β-trilithium tantalate; optB88-vdW (remark: doubtful: it includes the strain energy of another functional's geometry); enthalpy of formation: -2.78 eV atom⁻¹
RbMnSe2 (rubidium manganese selenide) [I-4m2], neutral selenium-site vacancy (V_Se), calculated in a cell of 36 atoms; DFT (r2SCAN); N(E) within ~0.4 eV of EF: 0.411 states/eV per atom; spin polarization ratio near the Fermi energy: 97.43 %; net μ_spin per cell: 38 μ_B; maximum local spin moment: 4.227 μ_B
PtCoNi2B4 (platinum cobalt nickel boride) [Pm]; DFT (r2SCAN); lattice parameter along the a axis: 3.945 Å; cell length b: 3.031 Å; cell length c: 5.760 Å; ρ: 9.997 g/cm^3; mean nearest-neighbour distance: 1.963 Å; average distance between Pt and its 7 nearest neighbours: 2.289 Å
TiTaWRu intermetallic [P4mm], (1 1 0)-oriented surface, 13.3 Å thick layer; hybrid DFT (HSE06); N(E) within ~0.2 eV of EF: 0.631 states/eV per atom